crystal & space group & system & theory & cubic forces at classical thermal displacements percent of harmonic & four phonon percent of heat carrying phonons scattering & tunnelling percent of conductivity \\
\hline
BiPt3O8 & P63mc & at 300 K & r²SCAN & 12 & 3 & 3 \\
C49 zirconium disilicide & - & at 600 K & r²SCAN & 20 & 11 & 2 \\